Simulation summary

C12H14ClN5O2S [P-1] | r²SCAN+rVV10 | electrons per atom (filled shells, C 2p): 2.6 | band centre from the valence band top (filled shells, C 2p): -5.50 eV | electrons per atom (filled shells, H 1s): 0.6 | band centre from the valence band top (filled shells, H 1s): -6.21 eV | electrons per atom (filled shells, O 2p): 4.6 | band centre from the valence band top (filled shells, O 2p): -4.17 eV
NbPd8Cu2 [C2/m] | r²SCAN | electrons per atom (filled shells, Nb 4d): 3.8 | band centre from the Fermi level (filled shells, Nb 4d): -3.43 eV | electrons per atom (filled shells, Pd 4d): 9.3 | band centre from the Fermi level (filled shells, Pd 4d): -2.95 eV | electrons per atom (filled shells, Cu 3d): 9.8 | band centre from the Fermi level (filled shells, Cu 3d): -2.24 eV